{"compound": "hexagonal Al3CoLu2", "space_group": "P63/mmc", "method": "r²SCAN", "B_0 [GPa]": 97}